At the GGA-PBE level, CsCl-type TlMg shows a density of states within about 0.4 eV of the Fermi level of 0.418 states/eV per atom. According to LDA, Zr2Sn2SSe7 [Cm] has a density of states within about 0.4 eV of the Fermi level of 0.258 states/eV per atom. According to rev-vdW-DF2, ZrWS2Te2 [P-6m2] has a density of states within about 0.4 eV of the Fermi level of 0.519 states/eV per atom. According to r²SCAN, phosphorus incorporated on the germanium sublattice (P_Ge) (site 1 of 2) in SnSi4C3Ge2 [R3m] (1/8 substitution) has a density of states within about 0.4 eV of the Fermi level of 0.131 states/eV per atom. According to r²SCAN, PdSbTe [P213] has a density of states within about 0.4 eV of the Fermi level of 0.430 states/eV per atom. According to GGA-PBE, a neutral Sb vacancy in Ag3Sb [Pmmn] (32-atom cell) has a density of states within about 0.4 eV of the Fermi level of 0.277 states/eV per atom. According to LDA, titanium incorporated on the hafnium sublattice (Ti_Hf) in TaHfC2 [R-3m] (1/7 substitution) has a density of states within about 0.4 eV of the Fermi level of 0.271 states/eV per atom. At the TPSS level, Nb2TaN3 [P-6m2] shows a density of states within about 0.4 eV of the Fermi level of 0.098 states/eV per atom. At the optB88-vdW level, a neutral P vacancy (next to 6 Y) in Y3InP4 [Pm-3m] (32-atom cell) shows a density of states within about 0.4 eV of the Fermi level of 0.267 states/eV per atom. According to GGA-PBEsol, ThCr2Si2-type Pd2LaAs2 has a density of states within about 0.4 eV of the Fermi level of 0.359 states/eV per atom. According to rev-vdW-DF2, antimony incorporated on the selenium sublattice (Sb_Se) (site 1 of 4) in Mo2WNbSe8 [Pmm2] (1/16 substitution) has a density of states within about 0.4 eV of the Fermi level of 0.301 states/eV per atom. At the GGA-PBEsol level, Ta substituting for Hf in HfZr3N4 [Pm-3m] (1 in 4) shows a density of states within about 0.4 eV of the Fermi level of 0.301 states/eV per atom. At the LDA level, SnSrP [P4/nmm] shows a density of states within about 0.4 eV of the Fermi level of 0.276 states/eV per atom. According to optB86b-vdW, NiCo3Pd2O6 [C2/m] has a density of states within about 0.4 eV of the Fermi level of 0.440 states/eV per atom. At the GGA-PBE level, a neutral vacant cobalt site (Va_Co) in hexagonal CoBaO3 (simulation box of 30 atoms) shows a density of states within about 0.4 eV of the Fermi level of 0.457 states/eV per atom, a spin polarisation near the Fermi level of -78.19 %, a net spin moment of the cell of 9 μB and a largest spin moment on one atom of 1.334 μB. At the r²SCAN level, aluminum incorporated on the cobalt sublattice (Al_Co) in NiCo2Si6 [P-3m1] (25% Al-doped) shows a density of states within about 0.4 eV of the Fermi level of 0.223 states/eV per atom.